{"compound": "Ba2TiSnO6", "space_group": "P4/mmm", "system": "+2% uniaxial strain along [001], other dimensions held", "method": "r²SCAN", "effective mass of electrons [m₀]": 0.39}